Al5Ni3Zr2 (#36) by r2SCAN -> interband ε2 (3 eV) 14, interband ε2 (5 eV) 9.4
Al10Fe2Ca (#63) by r2SCAN -> field gradient Vzz (Ca) -0.15 ×10²¹ V/m², field gradient's asymmetry (Ca) 0.99, quadrupole coupling size (Ca) 0.148 MHz, highest NQR line (Ca) 0.028 MHz, field gradient Vzz (Fe) -1.99 ×10²¹ V/m², field gradient's asymmetry (Fe) 0.91
Be4TcTi (#216) by r2SCAN -> nearest neighbours (Be–Be) 2.19 Å, nearest neighbours (Tc–Be) 2.59 Å, nearest neighbours (Ti–Be) 2.60 Å
InCa2Cs3Cl9 (#164) by r²SCAN+rVV10 -> field gradient Vzz (Ca) 0.031 ×10²¹ V/m², field gradient's asymmetry (Ca) 0.00, quadrupole coupling size (Ca) 0.030 MHz, highest NQR line (Ca) 0.006 MHz, field gradient Vzz (In) -0.065 ×10²¹ V/m², field gradient's asymmetry (In) 0.10